First-principles data

Formula & Symmetry & Functional & Remark & Formation energy per atom [eV/atom] \\
\hline
Zn$_{2}$SbBr & P$\bar{4}$m2, #115 & PBEsol & - & -0.27 \\
CaAgInSe3 & Cm & HSE06 & - & -0.99 \\
Sn$_{2}$Pb$_{2}$SSe$_{2}$Te & Pmm2, #25 & MS-B86bl & doubtful: it includes the strain energy of another functional's geometry & -0.34 \\
Sr$_{2}$MgB$_{2}$S$_{6}$ & C2/m, #12 & PBEsol & - & -1.24 \\